When the etch step (*O)SnF3 + HCl(g) → *OH + SnClF3(g) (HCl breaking the last Sn-O back bond; once the site has reacted with 2 HF; Sn in place of the reacting Si atom; the site also has a dative bond to *OH) on SiO2(101) surface in the α-cristobalite phase with a silanol number of 4.9 OH/nm² (single silanols) (1.63 nm² surface cell) is calculated with r2SCAN+rVV10 (remark: the saddle covers only part of the step), the Sn-Cl distance at the transition state (a bond that the reaction forms) is 3.02 Å, the O-H distance at the transition state (a bond that the reaction forms) is 1.29 Å, the scissile Cl–H bond length in the transition structure is 1.51 angstrom, the Sn-O distance at the transition state (a bond that the reaction breaks, shortest of 3) is 2.05 Å, the Sn-O distance at the transition state (a bond that the reaction breaks, longest of 3) is 2.30 Å and the lower limit on the imaginary-mode frequency νi at the saddle point is 578 cm⁻¹. When the etch step (*N)2(*NH)Sn(NH2) + HCl(g) → (*N)2(*NH)SnCl + NH3(g) (HCl replacing NH2; Sn in place of the reacting Si atom) on β-Si3N4(0001) (NH2: 6.0 nm⁻², NH: 6.0 nm⁻²) (1.50 nm² surface cell) is calculated with r2SCAN+rVV10 (remark: the saddle covers only a later part of the step), the Sn-Cl distance at the transition state (a bond that the reaction forms) is 2.48 Å, the N-H distance at the transition state (a bond that the reaction forms) is 1.01 Å, the scissile Cl–H bond length in the transition structure is 2.56 angstrom and the scissile Sn–N bond length in the transition structure is 2.76 angstrom.